DFT results

hafnium oxide (HfO2) [Pca2_1, no. 29], Mg_Hf-Mg_Hf, charge -1, spin 1/2, about C1 symmetry, nucleus: Hf with 7 O at 2.04 to 2.30 Å, 2.3 Å from the atom with the most spin
functional: DD-PBE0 on HSE06 geometries
remark: this charge is never the stable one; the electron may be partly the host's own
net spin on the atom (in its Voronoi cell): -0.005 electrons